Calculated properties

Crystal  Space group  Case  Method  Calculated max. energy gap near E_F [eV]  Calculated gap between the highest occupied and lowest unoccupied levels [eV]
Ca2In4O7N  P1  far pair  GGA-PBEsol  0.712  0.000
TiSn4S5Se5  -  Bi substituting for S (site 1 of 5) in a sheet, 1 in 10  HSE  0.746  0.000